[PET-OMat-S+D3(BJ) (machine-learned potential)] W4S5Te3 [P3m1], Mo substituting for W (site 4 of 4), 1 in 12: substitution energy = -0.20 eV